B1 Ga2 N3 (#146) | AM05 | computed bandgap energy: 2.57 eV